## gaseous BMeCl2, name: dichloro(methyl)borane
binary-encounter-Bethe (BEB) theory on Hartree-Fock orbitals with an ωB97M-V threshold results
remark: not checked against measurements
maximum total EI cross section: 10.5 Å²
electron energy at the ionization cross section maximum: 73 eV

## clean Si(001)-2×1, with its top layer of Sb, reaction In (adatom) + Sb (top layer) → In (top layer) + Sb (adatom) (incorporation of an adatom), lateral cell size 2.36 nm²
rev-vdW-DF2//r²SCAN+rVV10 results
remark: not checked against measurements; includes a rearrangement of the surface
incorporation energy (negative if favourable): 0.88 eV

## initially bare Cu(111), after adsorbing 1.5 Br per nm², reaction HBr(g) → Br(surface) + 1/2 H2(g), 0.66 nm² cell
RPBE//r²SCAN+rVV10 results
remark: r2SCAN+rVV10 missed its lab check
integral reaction energy at this coverage, averaged from zero coverage: -0.85 eV

## silicon-I, N_Si-F_i complex, 0 charge state, slightly distorted from Cs to C1 symmetry
RPBE at r²SCAN's lattice results
F-Si bond distance at the defect in the 64-site cell with one k-point: 1.641 angstrom
average N–Si bond length (3 bonds of the defect N, 64-site supercell, single k-point): 1.845 angstrom

## AlCl3* + CuCl* → AlCl4* + Cu* step on the (001) surface of θ-CuAl2 with Al termination
optB88-vdW//rev-vdW-DF2 results
remark: the same calculation in rev-vdW-DF2 missed its lab check; the surface itself rearranges
E_act vs. separately adsorbed reactants: 0.54 eV

## amorphous oxide with a metal composition of In:Ga:Zn = 2:2:1, Ga atom (bonded to 4 O; 2.69 Å from the defect) at interstitial H (charge +1; as a hydroxyl; nearest metals Ga at 2.4 Å, In at 2.5 Å, Ga at 2.7 Å, Ga at 2.8 Å and In at 3.2 Å)
LAK on r²SCAN geometries results
remark: such values missed their lab check; a learned potential made the glass
C_Q(⁷¹Ga): 12.1 MHz

## rutile tin dioxide [P42/mnm, tetragonal], Cu_i, in the lowest-energy configuration along its migration path
HSE06 results
remark: the supercell may bias an open shell's anisotropy; not checked against measurements
P_min (q = +2, EF at VBM), lowest principal value of the elastic dipole tensor Pij (P > 0 for expansion): 5.6 eV
intermediate principal value of the elastic dipole tensor (positive = expansive) for charge state +2, Fermi level at the VBM: 10.4 eV
largest principal value of the elastic dipole tensor in charge state +2 with the Fermi level at the VBM (positive for lattice expansion): 14.7 eV

## clean Ru(0001), C atom (bonded to H, O and 2 C) of intact adsorbed iPrOH, surface coverage 0.99 nm⁻²
PBEsol ΔSCF on r²SCAN+rVV10 geometries results
remark: not checked against measurements
core-level C 1s binding-energy shift (relative to C bonded to H, O and 2 C in gaseous iPrOH, after adding the adsorbate-free surface's work function): -0.94 eV